With scalar-relativistic LDA, we obtain for an isolated pair of neutral Te and Tl atoms (lowest electronic state found, spin-unrestricted) (remark: unlike r2SCAN's) a net unpaired electron count at an internuclear distance of 0.6 Å of 3.

With scalar-relativistic r2SCAN, we obtain for an isolated neutral Zn–Kr atom pair (lowest state identified, spin-unrestricted SCF) a net unpaired electron count at an internuclear distance of 0.6 Å of 2, a net unpaired electron count at an internuclear distance of 0.7 Å of 0.00, a net unpaired electron count at an internuclear distance of 0.8 Å of 0.00, a net unpaired electron count at an internuclear distance of 0.9 Å of 0.00, a net unpaired electron count at an internuclear distance of 1 Å of 0.00 and a net unpaired electron count at an internuclear distance of 1.1 Å of 0.00.